First-principles data

crystal; system; theory; remark; result
the reaction Mo(NH2)F3* → Mo(NH)F3* + H* on Mo/N-terminated β-Mo2N(001); -; harmonic transition-state theory on r2SCAN+rVV10//rev-vdW-DF2; "the same calculation in rev-vdW-DF2 missed its lab check on barriers; may include the slab's own magnetism; the program warned about an electronic state"; "log10 of the forward rate constant in s⁻¹ (200 °C) -0.6; log10 of the forward rate constant in s⁻¹ (300 °C) 1.8; log10 of the forward rate constant in s⁻¹ (400 °C) 3.5"
SiI* → I* + Si* on Mo(110); -; harmonic transition-state theory on optB88-vdW//rev-vdW-DF2; "the same calculation in rev-vdW-DF2 missed its lab check on barriers; the saddle is mainly another motion than the bond's breaking"; "log10 of the forward rate constant in s⁻¹ (200 °C) 10.8; log10 of the forward rate constant in s⁻¹ (300 °C) 11.0; log10 of the forward rate constant in s⁻¹ (400 °C) 11.2; log10 of the backward rate constant in s⁻¹ (300 °C, per site at unit coverages) 0.1"
SiH2I2* dissociation to SiH2I* + I* over Si-precovered, Si-terminated tetragonal MoSi2(112) (16.9 adatoms/nm²); surface cell area 1.24 nm²; harmonic transition-state theory on r2SCAN+rVV10//rev-vdW-DF2; "the same calculation in rev-vdW-DF2 missed its lab check on clean surfaces' barriers; the surface itself rearranges; the layer rearranges into a lower form than its reference; the layer has a lower arrangement that the search missed; counts from the reactant's rearranged layer"; "log10 of the forward rate constant in s⁻¹ (200 °C) 10.3; log10 of the forward rate constant in s⁻¹ (300 °C) 10.6; log10 of the forward rate constant in s⁻¹ (400 °C) 10.9; log10 of the backward rate constant in s⁻¹ (300 °C, per site at unit coverages) -4.0"
CCHCC(C)O(ads) → CCHC(ads) + CCO(ads) on Ir(211); -; harmonic transition-state theory on rev-vdW-DF2; this method missed its lab check on barriers; "log10 of the forward rate constant in s⁻¹ (200 °C) 4.3; log10 of the forward rate constant in s⁻¹ (300 °C) 6.0; log10 of the forward rate constant in s⁻¹ (400 °C) 7.1; log10 of the backward rate constant in s⁻¹ (300 °C, per site at unit coverages) 2.7"
the reaction SiClCH3* → SiCH3* + Cl* on Si-terminated MnP-type RhSi(011) (axes b < a < c); -; harmonic transition-state theory on RPBE//rev-vdW-DF2; -; "log10 of the forward rate constant in s⁻¹ (200 °C) 10.9; log10 of the forward rate constant in s⁻¹ (300 °C) 11.2; log10 of the forward rate constant in s⁻¹ (400 °C) 11.5; log10 of the backward rate constant in s⁻¹ (300 °C, per site at unit coverages) 8.3"
elementary step N(CH3)3* + * → CH3N(CH2)CH3* + H* on θ-CuAl2(001) with Al termination; -; harmonic transition-state theory on rev-vdW-DF2; this method missed its lab check on barriers; "log10 of the forward rate constant in s⁻¹ (200 °C) -1.1; log10 of the forward rate constant in s⁻¹ (300 °C) 1.3; log10 of the forward rate constant in s⁻¹ (400 °C) 3.0; log10 of the backward rate constant in s⁻¹ (300 °C, per site at unit coverages) 2.3; log10 of the reaction probability per collision from the gas (300 °C) -7.6"
loss of one F atom from adsorbed SiF4 to the Co/Si-terminated CoSi(100) surface, leaving SiF3* and F*; -; harmonic transition-state theory on optB88-vdW//rev-vdW-DF2; "the same calculation in rev-vdW-DF2 missed its lab check on barriers; DFT didn't follow the whole path"; "log10 of the forward rate constant in s⁻¹ (200 °C) 2.9; log10 of the forward rate constant in s⁻¹ (300 °C) 4.4; log10 of the forward rate constant in s⁻¹ (400 °C) 5.5; log10 of the backward rate constant in s⁻¹ (300 °C, per site at unit coverages) -0.8; log10 of the reaction probability per collision from the gas (300 °C) -8.0"
CCHCHCCHC(ads) → CCHCHC(ads) + CHC(ads) on Rh(111); -; harmonic transition-state theory on rev-vdW-DF2; this method missed its lab check on barriers; "log10 of the forward rate constant in s⁻¹ (200 °C) -1.2; log10 of the forward rate constant in s⁻¹ (300 °C) 1.5; log10 of the forward rate constant in s⁻¹ (400 °C) 3.3; log10 of the backward rate constant in s⁻¹ (300 °C, per site at unit coverages) 2.7"